First-principles data

When the ruthenium (0001) surface with adsorbed O from an O<sub>2</sub> exposure of 100 × 10⁻⁶ Torr·s at 300 K is calculated with kinetic Monte Carlo on the mean of r2SCAN and BEEF-vdW, the θ<sub>O</sub> is 0.75 ML. We ran kinetic Monte Carlo on the mean of r2SCAN and BEEF-vdW on oxygen on a monolayer of Ru on Re(0001), after 300 L of O2 at 600 K (remark: a saddle wasn't confirmed) and found that its θ<sub>O</sub> is 0.57 ML.